Task: estimate the r²SCAN+rVV10 result for a free-standing (011) film of 8 cation layers cut from monoclinic (P21/c) Hf0.5Zr0.5O2 (Hf and Zr in alternate planes, with 1 × (O added as a peroxide) on each face per 38 Å² cell) (remark: not checked against measurements).
Answer: mean bond length of peroxide O bound to 3 cations (at the face with the lower vacuum level) 2.31 Å and mean Bader charge of peroxide O bound to 3 cations (at the face with the lower vacuum level) -0.77 e